DFT results

crystal  system  theory  remark  free-surface segregation energy from a substitutional site in bulk Ir (negative if bound) (solute at its most stable site on either fracture surface) [eV]
Ta at the fcc Ir Σ9 (114)[1-10] symmetric tilt GB  solute concentration at the boundary of 1 atom/1.25 nm²  DFT-r2SCAN  not checked against measurements; the parted cell's thin grains changed as it relaxed  -0.50